perovskite BaZrO₃ supercell of 8 formula units with 2 Ba replaced by Nd and another 1 Ba removed, lowest-energy supercell configuration found, free of stress, orthorhombic Pmm2, pseudocubic cell edges a ≤ b ≤ c, single domain at 0 K, clamped cell
functional: DFT-PBEsol
remark: not checked against measurements; the cell is polar, so this may be a frozen ferroelectric's response
εr along c between E = −1 and +1 MV/cm: 42.3
polarization change ΔP along c under an applied field of 1 MV/cm: 3.66 μC cm⁻²
charged energy density for a c-axis field of 1 MV/cm: 1.85 J/cm³

(La, Sb) co-doped rutile TiO₂ with 1 La and 1 Sb on Ti sites in 16 formula units, lowest-energy arrangement identified, unstressed, P1, a ≤ b in the ideal rutile setting, single-domain constant-strain response at 0 K
functional: DFT (LDA)
remark: the same calculation in r2SCAN+rVV10 missed its lab check; the rutile cell is partly reconstructed; the rutile cell can't hold a distortion that may lower it; seems to include a switch that may be irreversible; the cell is polar, so this may be a frozen ferroelectric's response; undoped rutile TiO2 comes out much too soft
εr along c between E = −1 and +1 MV/cm: 210
field-induced polarisation along c at 1 MV/cm, stiffer sense: 13.42 μC cm⁻²
stored energy density at 1 MV/cm along c (stiffer field polarity): 5.57 J/cm³
field-induced polarization at 1 MV/cm along c (softer field polarity): 23.54 μC cm⁻²
stored energy density at 1 MV/cm along c (softer field polarity): 5.69 J/cm³

perovskite SrZrO₃ with 1 Mg_Zr and 2 Ta_Zr substitutions in 8 formula units, lowest-energy ordering found, stress-free, P1̄ symmetry, pseudocubic a ≤ b ≤ c, single-domain clamped crystal at 0 K
functional: DFT-PBEsol
remark: not checked against measurements
effective dielectric constant along the b axis over a ±1 MV/cm field range: 42.3
P_ind along b at 1 MV/cm: 3.66 μC cm⁻²
energy stored per unit volume in a 1 MV/cm field parallel to b: 1.83 J/cm³

Ruddlesden-Popper-type Sr₄Zr₃O₁₀, single-domain (001) film, 0% epitaxial strain, P21/c phase, parent Ruddlesden-Popper axes a ≤ b, T = 0 K, fixed strain
functional: r2SCAN+rVV10 with PBEsol's Born charges and ε∞
remark: not checked against measurements; the Ruddlesden-Popper cell can't hold tilts that may lower it
large-signal out-of-plane permittivity over ±1 MV/cm: 21.0
out-of-plane ΔP at 1 MV/cm: 1.77 μC cm⁻²
energy-storage density W at 1 MV/cm normal to the film: 0.89 J/cm³

perovskite BaTiO₃ with 1 Ba replaced by La and 1 Ti by Sc in a supercell of 8 formula units, single quasirandom supercell, lattice fixed at its zero-stress parameters, R3m phase, a ≤ b ≤ c in pseudocubic notation, single-domain state at 0 K
functional: DFT (LDA)
remark: the same calculation in r2SCAN+rVV10 missed its lab check; seems to include a switch that may be irreversible; the cell is polar, so this may be a frozen ferroelectric's response
εr along c between E = −1 and +1 MV/cm: 226
field-induced polarisation along c at 1 MV/cm, stiffer sense: 5.38 μC cm⁻²
stored energy density at 1 MV/cm along c (stiffer field polarity): 2.53 J/cm³
field-induced polarization at 1 MV/cm along c (softer field polarity): 34.41 μC cm⁻²
stored energy density at 1 MV/cm along c (softer field polarity): 12.02 J/cm³

perovskite BaTiO₃ with 2 Ba replaced by Ca and 2 Ti by Zr in a supercell of 8 formula units, one quasirandom supercell, unstressed, monoclinic Cm, pseudocubic a ≤ b ≤ c, single domain at T = 0 K under constant strain
functional: r2SCAN+rVV10 with PBEsol's Born charges and ε∞
remark: this method missed its lab check; the field probably drives it into or near another form; the cell is polar, so this may be a frozen ferroelectric's response; its symmetry isn't settled
effective dielectric constant along the b axis over a ±1 MV/cm field range: 148
b-axis induced polarization at E = 1 MV/cm (stiffer bias polarity): 4.53 μC cm⁻²
stored energy density at 1 MV/cm along the b axis for the stiffer field polarity: 2.18 J/cm³
P(1 MV/cm) − P(0) along the softer sense of b: 21.49 μC cm⁻²
energy storage density at 1 MV/cm along b, in the softer direction: 12.97 J/cm³

perovskite BaZrO3 with 1 W for Zr and 1 Ba vacancy in 8 formula units, lowest arrangement found, stress-free, space group R3m, pseudocubic axes a ≤ b ≤ c, single domain at 0 K and fixed strain
functional: DFT-PBEsol
remark: not checked against measurements
εr along c between E = −1 and +1 MV/cm: 50.9
field-induced polarisation along c at 1 MV/cm, stiffer sense: 4.00 μC cm⁻²
stored energy density at 1 MV/cm along c (stiffer field polarity): 1.95 J/cm³
field-induced polarization at 1 MV/cm along c (softer field polarity): 4.84 μC cm⁻²
stored energy density at 1 MV/cm along c (softer field polarity): 2.52 J/cm³

perovskite BaZrO3 with 1 Mg for Ba in 8 formula units, stress-free, space group Amm2, pseudocubic axes a ≤ b ≤ c, single domain at 0 K and fixed strain
functional: DFT-PBEsol
remark: not checked against measurements; the cell is polar, so this may be a frozen ferroelectric's response
a-axis large-signal dielectric constant κ for a ±1 MV/cm field swing: 38.2
field-induced polarization along a at 1 MV/cm: 3.29 μC cm⁻²
energy storage density at 1 MV/cm along the a axis: 1.64 J/cm³